First-principles data

LDA gives La3YSc4Sb4 [I4mm] (remark: doubtful: it includes the strain energy of another functional's geometry) an energy of mixing from YScSb and LaScSb in the P4/nmm structure of 14.81 meV/atom.